DFT results

| crystal | case | method | remark | O 1s binding energy shift in the initial-state approximation, relative to the O mean in the pristine film [eV] | O 1s binding energy shift in the initial-state approximation, relative to the same atom without the defect [eV] |
|---|---|---|---|---|---|
| amorphous InGaZnO4 | O atom (bonded to 3 In and 1 Zn; 2.63 Å from the defect) at an O vacancy holding one H (charge +1; as H on metal; the missing O was bonded to 3 In and 1 Zn; nearest metals Zn at 1.8 Å, In at 2.2 Å, In at 2.3 Å, In at 2.5 Å and Zn at 3.0 Å) | DFT-r2SCAN | not checked against measurements; a learned potential made the glass; without the cell's charged background, about 0.2 eV higher per unit of positive charge; with the core hole its sign may differ | 0.47 | 0.38 |